DFT results

1. Mg4AlNbO8 (F-43m), neutral Mg vacancy, 56-atom host supercell: WC net spin moment of the cell 2 μB, largest spin moment on one atom 0.493 μB
2. Cs2PoCl2Br4 (I4/mmm), S substituting for Br, 1 in 16: r2SCAN net spin moment of the cell 1 μB, largest spin moment on one atom 0.701 μB
3. perovskite CuSeO3 (Pnma), Te on the Se site, 12.5% Te substitution: mBJ net spin moment of the cell 8 μB, largest spin moment on one atom 0.796 μB
4. KCrC4H4O10 (C2/m), neutral H vacancy, 40-atom cell: r2SCAN net spin moment of the cell 5.001 μB, largest spin moment on one atom 2.835 μB